Calculated properties

[PBEsol] Si: silicon with 1 Cu and 2 H added, and 1 Si removed, in charge state −1, structure c61fef: E − E_start = -1.97 eV